Calculated properties

## β-Ga2O3 [C2/m, #12], P replacing O (P_O), at the O site with 3 Ga neighbors (average distance 1.91 Å), spin moment 0 μB in the +1 charge state and 1 μB in the 0 charge state, with the +1 charge state in a metastable structure
HISS results
remark: a lower electronic state was found; one charge is never the lowest (negative U); from an extrapolated curve; such values missed their lab check
reorganization energy in charge state 0, from the optimized geometry of charge state +1: 2.75 eV

## h-BN, N antisite on the B site (N_B), M_tot = 0 μ_B at q = 0, M_tot = 1 μ_B at q = -1
DD-r2SCAN results
remark: a lower electronic state was found; the same atoms are lower as another defect; such values missed their lab check
reorganization energy in charge state 0, from the optimized geometry of charge state -1: 2.54 eV

## InGaZnO4 [P2/m, #10], Al-vacancy pair (Al_Ga–v_Zn), ordered-cation model, N↑ − N↓ equivalent to 1 μB at q = +1 and 0 μB at q = 0
DD-r2SCAN results
remark: one charge is never the lowest (negative U); such values missed their lab check
reorganization energy in charge state +1, from the optimized geometry of charge state 0: 1.44 eV
Huang–Rhys factor for lattice relaxation after the charge-state change 0 → +1, evaluated in charge state +1: 41
effective phonon energy at charge +1, +1/0 configuration coordinate: 31 meV
reorganization energy in charge state 0, from the optimized geometry of charge state +1: 1.66 eV
Huang–Rhys factor for lattice relaxation after the charge-state change +1 → 0, evaluated in charge state 0: 45
effective phonon energy at charge 0, +1/0 configuration coordinate: 34 meV

## monoclinic HfO2 [P21/c], In on Hf's site next to Nb on Hf's site, net spin 0 μB at charge 0 and 1 μB at charge -1
HISS results
remark: such values missed their lab check
reorganization energy in charge state 0, from the optimized geometry of charge state -1: 1.00 eV
Huang–Rhys factor for lattice relaxation after the charge-state change -1 → 0, evaluated in charge state 0: 15
effective phonon energy at charge 0, 0/-1 configuration coordinate: 60 meV
reorganization energy in charge state -1, from the optimized geometry of charge state 0: 1.02 eV
Huang–Rhys factor for lattice relaxation after the charge-state change 0 → -1, evaluated in charge state -1: 16
effective phonon energy at charge -1, 0/-1 configuration coordinate: 58 meV

## alpha-quartz SiO2 [P3221], Sn on Si's site next to interstitial H, net spin 0 μB at charge +1 and 1 μB at charge 0
HISS results
remark: such values missed their lab check
reorganization energy in charge state +1, from the optimized geometry of charge state 0: 2.37 eV
reorganization energy in charge state 0, from the optimized geometry of charge state +1: 2.13 eV

## Si, C-Na pair (C_Si–Na_i), M_tot = 1 μ_B at q = 0, M_tot = 0 μ_B at q = -1
DD-r2SCAN results
remark: one charge is never the lowest (negative U); the pair isn't bound at some charges; such values missed their lab check
reorganization energy in charge state 0, from the optimized geometry of charge state -1: 0.19 eV
Huang–Rhys factor for lattice relaxation after the charge-state change -1 → 0, evaluated in charge state 0: 14
effective phonon energy at charge 0, 0/-1 configuration coordinate: 13 meV
reorganization energy in charge state -1, from the optimized geometry of charge state 0: 0.19 eV
Huang–Rhys factor for lattice relaxation after the charge-state change 0 → -1, evaluated in charge state -1: 13
effective phonon energy at charge -1, 0/-1 configuration coordinate: 15 meV

## cubic diamond (C), Mg-H pair (Mg_C–H_i), M_tot = 1 μ_B at q = 0, M_tot = 0 μ_B at q = -1
r²SCAN results
remark: such values missed their lab check
reorganization energy in charge state 0, from the optimized geometry of charge state -1: 0.08 eV
Huang–Rhys factor for lattice relaxation after the charge-state change -1 → 0, evaluated in charge state 0: 0.93
effective phonon energy at charge 0, 0/-1 configuration coordinate: 90 meV
reorganization energy in charge state -1, from the optimized geometry of charge state 0: 0.10 eV
Huang–Rhys factor for lattice relaxation after the charge-state change 0 → -1, evaluated in charge state -1: 1.1
effective phonon energy at charge -1, 0/-1 configuration coordinate: 91 meV

## AlN, Tc replacing Al (Tc_Al), net magnetization 4 μB (q = 0), 5 μB (q = -1), metastable geometry for q = 0
HISS results
remark: such values missed their lab check
reorganization energy in charge state 0, from the optimized geometry of charge state -1: 0.97 eV
Huang–Rhys factor for lattice relaxation after the charge-state change -1 → 0, evaluated in charge state 0: 20
effective phonon energy at charge 0, 0/-1 configuration coordinate: 42 meV
reorganization energy in charge state -1, from the optimized geometry of charge state 0: 1.01 eV
Huang–Rhys factor for lattice relaxation after the charge-state change 0 → -1, evaluated in charge state -1: 22
effective phonon energy at charge -1, 0/-1 configuration coordinate: 40 meV

## GaP, Sb replacing Ga (Sb_Ga), M_tot = 0 μ_B at q = 0, M_tot = 1 μ_B at q = -1
HISS results
remark: from an extrapolated curve; such values missed their lab check
reorganization energy in charge state -1, from the optimized geometry of charge state 0: 0.36 eV
Huang–Rhys factor for lattice relaxation after the charge-state change 0 → -1, evaluated in charge state -1: 37

## C-type Y2O3, Si replacing Y (Si_Y), Y site surrounded by 6 O atoms averaging 2.28 Å away, m_tot(q = +2) = 1 μB, m_tot(q = +1) = 0 μB
HISS results
remark: such values missed their lab check
reorganization energy in charge state +2, from the optimized geometry of charge state +1: 1.37 eV
Huang–Rhys factor for lattice relaxation after the charge-state change +1 → +2, evaluated in charge state +2: 37
effective phonon energy at charge +2, +2/+1 configuration coordinate: 33 meV
reorganization energy in charge state +1, from the optimized geometry of charge state +2: 1.43 eV
Huang–Rhys factor for lattice relaxation after the charge-state change +2 → +1, evaluated in charge state +1: 36
effective phonon energy at charge +1, +2/+1 configuration coordinate: 36 meV

## α-Al2O3 [R-3c, #167], Ta replacing Al (Ta_Al), M_tot = 2 μ_B at q = 0, M_tot = 3 μ_B at q = -1
HSE results
remark: such values missed their lab check
reorganization energy in charge state 0, from the optimized geometry of charge state -1: 1.10 eV
Huang–Rhys factor for lattice relaxation after the charge-state change -1 → 0, evaluated in charge state 0: 13
effective phonon energy at charge 0, 0/-1 configuration coordinate: 73 meV
reorganization energy in charge state -1, from the optimized geometry of charge state 0: 1.10 eV
Huang–Rhys factor for lattice relaxation after the charge-state change 0 → -1, evaluated in charge state -1: 14
effective phonon energy at charge -1, 0/-1 configuration coordinate: 72 meV

## 3C-SiC [F-43m, #216], Si antisite on the C site (Si_C), M_tot = 1 μ_B at q = +1, M_tot = 0 μ_B at q = 0
HSE results
remark: such values missed their lab check
reorganization energy in charge state +1, from the optimized geometry of charge state 0: 0.30 eV
Huang–Rhys factor for lattice relaxation after the charge-state change 0 → +1, evaluated in charge state +1: 4.2
effective phonon energy at charge +1, +1/0 configuration coordinate: 63 meV
reorganization energy in charge state 0, from the optimized geometry of charge state +1: 0.38 eV
Huang–Rhys factor for lattice relaxation after the charge-state change +1 → 0, evaluated in charge state 0: 4.8
effective phonon energy at charge 0, +1/0 configuration coordinate: 72 meV

## rhombohedral LaAlO3, Co replacing Al (Co_Al), net magnetization 2 μB (q = 0), 3 μB (q = -1), metastable geometry for q = 0
HISS results
remark: a lower electronic state was found; such values missed their lab check
reorganization energy in charge state 0, from the optimized geometry of charge state -1: 1.31 eV
Huang–Rhys factor for lattice relaxation after the charge-state change -1 → 0, evaluated in charge state 0: 22
effective phonon energy at charge 0, 0/-1 configuration coordinate: 54 meV
reorganization energy in charge state -1, from the optimized geometry of charge state 0: 1.38 eV
Huang–Rhys factor for lattice relaxation after the charge-state change 0 → -1, evaluated in charge state -1: 24
effective phonon energy at charge -1, 0/-1 configuration coordinate: 54 meV

## Si2N2O [Cmc21, #36], N antisite on the O site (N_O), M_tot = 1 μ_B at q = 0, M_tot = 0 μ_B at q = -1
DD-r2SCAN results
remark: such values missed their lab check
reorganization energy in charge state 0, from the optimized geometry of charge state -1: 1.14 eV
Huang–Rhys factor for lattice relaxation after the charge-state change -1 → 0, evaluated in charge state 0: 17
effective phonon energy at charge 0, 0/-1 configuration coordinate: 60 meV
reorganization energy in charge state -1, from the optimized geometry of charge state 0: 1.17 eV
Huang–Rhys factor for lattice relaxation after the charge-state change 0 → -1, evaluated in charge state -1: 17
effective phonon energy at charge -1, 0/-1 configuration coordinate: 60 meV

## Ga7AlAs8 [F-43m], Ir on Al's site, an ordered alloy
r2SCAN with HSE06 band edges results
remark: a lower state may be missing; unreliable, as a larger cell changes the relaxation energy greatly
reorganisation energy λ for electron capture by a centre of charge +1: 0.19 eV
mean energy of the phonons coupled to electron capture by a center of charge +1: 21 meV

## zinc-blende InP [F-43m], P on In's site, net spin 0 μB at charge +2 and 1 μB at charge +1
r²SCAN results
remark: such values missed their lab check
reorganization energy in charge state +2, from the optimized geometry of charge state +1: 0.43 eV
Huang–Rhys factor for lattice relaxation after the charge-state change +1 → +2, evaluated in charge state +2: 20
effective phonon energy at charge +2, +2/+1 configuration coordinate: 21 meV
reorganization energy in charge state +1, from the optimized geometry of charge state +2: 0.24 eV
Huang–Rhys factor for lattice relaxation after the charge-state change +2 → +1, evaluated in charge state +1: 16
effective phonon energy at charge +1, +2/+1 configuration coordinate: 13 meV